Task: estimate the DD-PBE0 on HSE06 geometries result for the vacancy-C pair (v(O)–C(O)) in monoclinic HfO2 (charge +1, spin 1/2, on the O site with 4 Hf at a mean 2.20 Å and the O site with 3 Hf at a mean 2.08 Å, about C1 symmetry, nucleus: Hf with 6 O at 2.05 to 2.28 Å and 1 C at 2.37 Å, 2.37 Å from the atom with the most spin) (remark: this charge is never the stable one; the isotropic part lacks core polarization).
Answer: Hf-177 isotropic HFCC 28.5 MHz and ¹⁷⁷Hf anisotropic hyperfine parameter b (A∥ = a + 2b) 5.60 MHz

Task: estimate the r2SCAN + transition-state theory with a kT/h prefactor result for O vacancy near the amorphous HfO2/amorphous SiO2 interface (5.5 Å into the amorphous HfO2 from interface 1, total charge +2, reaction: H in the O vacancy + H on a nearby anion → the vacancy + H2) (remark: one path at one site in one model; not checked against measurements).
Answer: log10(kf/s⁻¹) with zero-point energy correction at 125 °C 2.4 and log10(kf/s⁻¹) with zero-point energy correction at 400 °C 6.9